Ag3PF8 in #21, electrons by r2SCAN + spin-orbit coupling -> maximum S²σ/τ at 300 K 3.8 ×10¹⁰ W/(m K² s), maximum S²σ/τ at 600 K 10 ×10¹⁰ W/(m K² s), maximum S²σ/τ at 900 K 17 ×10¹⁰ W/(m K² s)